Computed values

Co2Sb5Te [C2/m] by r²SCAN => largest atomic moment 0.68 μB, magnetisation 0.06 T, size of the spin polarisation at Fermi level 85 %, lead of parallel spins over the best other order 18 meV per magnetic atom
hexagonal antiperovskite Ba3SbN by HSE06 with spin-orbit coupling => theoretical band gap 1.35 eV
Bi2(PO4)Cl3 [P21/m] by r2SCAN+rVV10 => volume 19.3 Å³ per atom
Zr6CoAu [Pm-3, #200] by r²SCAN => largest atomic moment 1.67 μB, magnetisation 0.00 T, size of the spin polarisation at Fermi level 0.0 %, lead of parallel spins over the best other order -65 meV per magnetic atom
Mn4FeGeSb2 [C222_1, #20] by r²SCAN => largest atomic moment 3.88 μB, magnetisation 1.50 T, size of the spin polarisation at Fermi level 3 %, lead of parallel spins over the best other order 17 meV per magnetic atom
Rb3LaBi2 [Ibam, #72] by r2SCAN+rVV10 => volume 50.1 Å³ per atom
KNi2GeP [P21/m] by r²SCAN => magnetic moment 0.00 μB per atom
RbNaLi2O2 [P4/nmm, #129] by r²SCAN => magnetic moment 0.00 μB per atom